NiPdV2 (Cmmm, No. 65) by BLYP -> calculated E_g 0.00 eV
Cl3CrCs2I3In (Fmm2, No. 42) by LDA (remark: doubtful: it includes the strain energy of another functional's geometry) -> ΔH_f -1.39 eV atom⁻¹
epsilon-titanium monoxide, silver substituting for titanium (AgTi) (3-fold site), 1 in 18 by PBEsol -> substitutional energy 4.89 eV
double perovskite Ba2FeO6W (Fm-3m, No. 225), gold substituting for iron (AuFe), 1 in 4 by r2SCAN -> total magnetization of the cell 12.67 μ_B, largest atomic spin magnetic moment 3.809 μ_B